Calculated properties

crystal; space group; method; remark; result; experiment
MoZn₇; Fm3̄m, #225; the RPA on formation and cohesion (on r2SCAN's orbitals); -; "formation energy by the RPA -0.04 eV per atom; cohesive energy by the RPA 1.80 eV per atom"; -
orthorhombic chromium monoboride; -; the RPA on formation and cohesion (on r2SCAN's orbitals); -; "formation energy by the RPA -0.48 eV per atom; cohesive energy by the RPA 5.09 eV per atom"; formation enthalpy -75.31 kJ/mol (298 K)
HfCr₂; Fd3̄m, #227; the RPA on formation and cohesion (on r2SCAN's orbitals); -; "formation energy by the RPA 0.01 eV per atom; cohesive energy by the RPA 4.52 eV per atom"; -
Sc₂AsSe; P6₃/mmc, #194; the RPA on formation and cohesion (on r2SCAN's orbitals); from grey As; formation energy by the RPA -1.68 eV per atom; -
Cr2SiB2; Cmmm; the RPA on formation and cohesion (on r2SCAN's orbitals); -; "formation energy by the RPA -0.35 eV per atom; cohesive energy by the RPA 4.93 eV per atom"; -
Ca₂BiScO₆; P2₁/c, #14; the RPA on formation and cohesion (on r2SCAN's orbitals); -; "formation energy by the RPA -2.69 eV per atom; cohesive energy by the RPA 5.12 eV per atom"; -
TiTeS; P3m1; the RPA on formation and cohesion (on r2SCAN's orbitals); from hcp Ti; formation energy by the RPA -1.10 eV per atom; -
CaZnAl₃; I4mm, #107; the RPA on formation and cohesion (on r2SCAN's orbitals); -; "formation energy by the RPA -0.27 eV per atom; cohesive energy by the RPA 2.74 eV per atom"; -